HSE06 hybrid DFT predicts that the vacancy-carbon pair (V$_{N}$–C$_{N}$) in cubic BN (charge -1, spin 1/2, about Cs symmetry, nucleus: N with 4 B at 1.53 to 1.58 Å, 4.01 Å from the atom with the most spin, mean of 2 alike) has an isotropic part of the nitrogen-14 hyperfine tensor of 9.64 MHz, an axial part b of the ¹⁴N hyperfine interaction (A∥ = a$_{iso}$ + 2b) of 1.05 MHz, a ¹⁴N quadrupole coupling constant e²qQ/h of 0.33 MHz, an electric field gradient asymmetry parameter of 0.68, a site spin magnetisation (Voronoi-cell integration) of 0.019 electrons and a PAW-sphere s spin population of the atom of 0.003 electrons. HSE06 hybrid DFT gives S on N's site next to Ti on Al's site in wurtzite AlN (space group P63mc) (charge +1, spin 1/2, about Cs symmetry, nucleus: N with 3 Al at 1.88 to 1.91 Å and 1 Ti at 1.91 Å, 1.91 Å from the atom with the most spin) an isotropic part of the nitrogen-14 hyperfine tensor of -2.93 MHz, an axial part b of the ¹⁴N hyperfine interaction (A∥ = a$_{iso}$ + 2b) of 0.26 MHz, a ¹⁴N quadrupole coupling constant e²qQ/h of -1.23 MHz, an electric field gradient asymmetry parameter of 0.28, a site spin magnetisation (Voronoi-cell integration) of -0.011 electrons and a PAW-sphere s spin population of the atom of -0.001 electrons.